Simulation summary

Calculations on the 180° DW on (100) in o-ZrO₂ (Pca21) (with the tetragonal pattern reversed and the polar layers in register) with DFT (PBEsol) (remark: not checked against measurements) yield a γDW of 247.2 mJ/m², a rigid-wall hopping barrier for one step, O staying in its cation tetrahedron of 802.2 mJ/m² and a ΔP across the wall (O staying in its cation tetrahedron) of 108.8 μC cm⁻².
Calculations on Si on N's site next to interstitial O in β-Si3N4 in P63/m (charge 0, spin 1/2, on the N site with 3 Si at a mean 1.74 Å, about C1 symmetry, nucleus: N with 3 Si at 1.69 to 1.75 Å, 2.9 Å from the atom with the most spin) with r2SCAN on HSE06 geometries (remark: this charge is never the stable one) yield a ¹⁴N NQCC of -1.75 MHz and an atomic spin population (Voronoi partitioning) of 0.050 electrons.
With HSE06 hybrid DFT, we obtain for a nearest-neighbor V_S–Hᵢ pair in zinc-blende ZnS in F-43m (in its lowest form at each charge) (remark: the pair may not be bound; not checked against measurements) a formation enthalpy change ΔHf of the defect (q = +3, EF = E_VBM) at -1.5% hydrostatic volumetric strain of 265 meV, a formation enthalpy change ΔHf of the defect (q = +3, EF = E_VBM) at +1.5% hydrostatic volumetric strain of -266 meV, an E_f(ε) − E_f(0) for charge state q = +3 with EF at the VBM, biaxial strain ε = -2% in the (001) plane, most favorable orientation of 399 meV, an E_f(ε) − E_f(0) for charge state q = +3 with EF at the VBM, biaxial strain ε = +2% in the (001) plane, most favorable orientation of -54 meV, a ΔE_form (-1% strain, uniaxial stress ∥ [110], q = +3, EF at VBM, most stable orientation) of 182 meV and a ΔE_form (+1% strain, uniaxial stress ∥ [110], q = +3, EF at VBM, most stable orientation) of -13 meV.
Calculations on the reaction Mo((CH3)3CN)2Cl2* + Al(CH3)3* → Mo((CH3)3CN)2Cl* + Al(CH3)3Cl* on Mo(110) with r2SCAN+rVV10//rev-vdW-DF2 (remark: the same calculation in rev-vdW-DF2 missed its lab check; only an estimate, as no saddle converged; the top lies below the separated reactants or products) yield a reaction barrier referenced to the separately adsorbed reactants of 0.84 eV.
Calculations on the hop of a host Si atom into an adjacent Si vacancy in titanium disilicide in Cmcm (3.13 Å jump with fractional vector 0.5, -0.19, 0, from the 4c Si site whose nearest neighbor is Si at 2.38 Å to the 4c Si site whose nearest neighbor is Si at 2.51 Å) with LAK + a wind-force scattering model (remark: the same calculation in r2SCAN missed its lab check; the scattering model may not suit this case; its sign is often wrong in transition metals) yield a K (= Z*w·ρ, j ∥ jump direction, negative along the electron flow) of -108 uOhm cm.
Calculations on aqueous complex formation ([Pt(H₂O)₄]^2+ + C₂H₂N₃^- = [Pt(C₂H₃N₃)(OH)(H₂O)₂]^+ + H₂O) (ligand, in any protonation state: 1,2,4-triazole) with r2SCAN-D4/SMD//B3LYP-D4 with 12 explicit outer waters (remark: the same calculation in ωB97M-V/SMD missed its lab check; the method's mean absolute error on like measurements is 1.9 log units) yield a log10 K_assoc at T = 25 °C of 18.3.
Calculations on an unsupported (-101) nanosheet comprising 3 cationic layers of m-Hf₀.₅Zr₀.₅O₂ (P21/c) (Hf and Zr in alternate planes, bare) with r2SCAN+rVV10 (remark: not checked against measurements; the film left that phase as it relaxed, and what it became depends on the search) yield a surface excess energy per unit area relative to the parent crystal, averaged over both sides of 1.570 J m⁻², a ΔE vs. bulk monoclinic (P21/c) of 1144.2 meV per cation and an abs. face-to-face vacuum-level offset of 0.00 eV.
With RPBE//rev-vdW-DF2, we obtain for the reaction Ru(PhEt)* → Ru(cyclo[C(CHCH3)CHCHCHCHCH])* + H* on Ru(0001) (PhEt: ethylbenzene) (remark: this method puts whole depositions too far uphill) a reaction energy with each species adsorbed separately of 0.45 eV.
With RPBE//rev-vdW-DF2, we obtain for Ni(111) with adsorbed CH₃CH₂CH (remark: the same calculation in rev-vdW-DF2 missed its lab check) an E_f (vs. CH₄(g), H₂(g)) of 2.95 eV.
With RPBE-D3//r2SCAN+rVV10, we obtain for hexafluoroacetylacetone (enol) adsorbed on bare rutile TiO2(110) (coverage 0.87 per nm², reacted: split into C5HO2F6 (on Ti) and H (on O), 1 O-H bond opened) (remark: not checked against measurements; depends on the slab's thickness; other products may be lower) an adsorption energy of the reacted state relative to the gas-phase molecule (negative if exothermic) of -1.52 eV.
With PBEsol ΔSCF on r2SCAN+rVV10 geometries, we obtain for a C atom (in C8H18N2W; bonded to N and 3 C; one of 2 alike) of the adsorbed product of the step O-H* + O-W(NtBu)2(NMe2)* → (O)2W(NtBu)2* + HNMe2 (earlier: W(NtBu)2(NMe2)2 binds at O-H and loses NMe2 as HNMe2) on amorphous SiO2 with 4.1 OH per nm² (coverage 0.69 per nm²) (remark: not checked against measurements; one small patch, and a learned potential made the glass; the surface is metastable, as it has a lower form; the product may have lower forms) a core-level C 1s binding-energy shift (relative to C bonded to N and 3 C in gaseous W(NtBu)2(NMe2)2) of -0.01 eV.
Calculations on tetragonal P42/nmc HfO₂ with B substituting 6.25% of the cation sites and charge-compensating vacancies on 1.56% of the O sites (stress-free, one quasi-random Hf30B2O63 cell) with r2SCAN+rVV10 (remark: this method missed its lab check; the tetragonal cell is distorted, and is tetragonal only on average) yield an energy relative to the polar orthorhombic Pca2_1 phase of 16.1 meV per formula unit.
Calculations on a free-standing β-Ga₂O₃ (-201) slab (C2/m phase) with 6 cation layers (indexed on a 12.2 × 3.0 × 5.8 Å cell, 2×1 cell, with 1 H2O taken up on each face per 45 Å² cell) with PBEsol on r2SCAN+rVV10 geometries (remark: the same calculation in r2SCAN+rVV10 missed its lab check) yield a γ_surf (mean of both faces, relative to the crystal and free H2O at 0 K) of 0.44 J m⁻² and an adsorption energy per H₂O relative to the bare film (negative if favorable) of -1.337 eV.
With r2SCAN+rVV10, we obtain for a polar o-phase (Pca21) HfO₂(001) capacitor with SrO-terminated SrVO₃(001) top and bottom electrodes shorted together (8 cation planes thick, cubic perovskite SrVO3 strained to fit the film, abrupt single-domain model, polarization counted from cubic fluorite, at the interface that the polarization points toward) (remark: not checked against measurements; the electrode is strained by up to 7.2%) an areal number density of film Hf to electrode Sr contacts of 30.6 per nm², a d_min(Hf_film–Sr_electrode) of 3.55 Å and a mean interfacial bond length between film Hf and electrode Sr of 3.66 Å.
With ωB97X-D3(BJ), we obtain for gaseous MoO(SiH3)(OH)Cl2 a μ of 1.27 D.
Calculations on the aqueous cleavage of the Si-O bond of Si(OH)-O at a bridgehead of the cage Si(OSiH2O)3SiH (a cluster model of SiO2) by HF (3 further explicit waters, etchant at 1 mol/L, associative path) with ωB97M-V/SMD//B3LYP-D4 (remark: this method missed its lab check) yield a relative Gibbs energy of the pre-reactive complex (25 °C, separated reactants as zero) of 28.7 kJ/mol, a Gibbs energy of activation for TS1 measured from the separated reactants (Si-F formation and H transfer, 25 °C) of 57.1 kJ/mol, a ΔG(INT) vs. separated reactants (adduct, 25 °C) of 47.6 kJ/mol and a relative Gibbs energy of the post-reaction complex (25 °C, separated reactants as zero) of 2.0 kJ/mol.
With r2SCAN+rVV10, we obtain for anatase TiO2 with 3 Ga for Ti and 1 interstitial Ga in 12 formula units (lowest arrangement found, stress-free, space group P1) (remark: not checked against measurements) an average Ti bond length of 1.943 Å, a length of the shortest bond to any titanium atom of 1.797 Å, an ECoN(Ti) of 5.7, a max. Ti displacement from ideal site of 0.19 Å, an average Ga bond length of 1.951 Å and a length of the shortest bond to any gallium atom of 1.886 Å.
Calculations on the surface reaction SiH₂F₂* → SiHF₂* + H* on the Si-terminated PtSi(011) surface (axes b < a < c) with RPBE//rev-vdW-DF2 (remark: not checked against measurements) yield a reaction energy with each species adsorbed separately of -1.21 eV.
With r2SCAN-D4//ωB97X-D3(BJ), we obtain for gaseous Si(CF3)F (name: fluoro(trifluoromethyl)silicon) (remark: not checked against measurements) a vertical IP of 9.91 eV, an IE_ad of 9.42 eV, a vertical first electron affinity of 1.39 eV and an anion VDE of 1.74 eV.
Calculations on the reaction Rh(CH2CHCHCH2)* → Rh* + CH2CHCHCH2* on Rh(111) with rev-vdW-DF2 (remark: this method puts whole depositions too far uphill) yield a reaction energy with each species adsorbed separately of 0.13 eV.
Calculations on the wet-etch step in which aqueous H₃O⁺ breaks the Si-Cl bond of SiH(SiH₃)₂-Cl (a model cluster for silicon previously etched with a halogen) by acid hydrolysis (3 further explicit waters, etchant at 1 mol/L, direct path with no adduct) with r2SCAN-D4/SMD//B3LYP-D4 (remark: this method missed its lab check; the change with temperature is unreliable; probably too high, as the hydronium must stay beside the bond) yield a per-bond log10 TST rate (rate in s⁻¹) for 1 M etchant at T = 80 °C of -4.4 and a per-bond log10 TST rate (rate in s⁻¹) for 1 M etchant at T = 160 °C of -3.0.
With r2SCAN meta-GGA, we obtain for a nearest-neighbor Zr_Hf–V_O pair in monoclinic hafnium dioxide (charge 0, on the O site with 4 Hf at 2.14 to 2.25 Å, atom: O with 3 Hf at 2.16 to 2.21 Å and 1 Zr at 2.22 Å, 2.2 Å from the defect) (remark: the vacancy's electrons may be shared out unevenly) a QTAIM atomic charge of O in the ground state of -1.37 e and a Δq_Bader(O) relative to the pristine bulk of -0.02 e.
With PBE0-D3(BJ)//ωB97X-D3(BJ), we obtain for gaseous TiCl(NMe2) (name: chloro(dimethylamido)titanium) (remark: not checked against measurements; a ground state's spin is unsure) an EA_ad of 0.57 eV and an anion VDE of 0.64 eV.
With B2GP-PLYP-D3(BJ)//ωB97X-D3(BJ), we obtain for gaseous Hf(NMe2)3(NEtMe) (name: tris(dimethylamido)(ethylmethylamido)hafnium) (remark: not checked against measurements; the ion is at best metastable) an EA_ad of -0.75 eV and an anion VDE of 0.39 eV.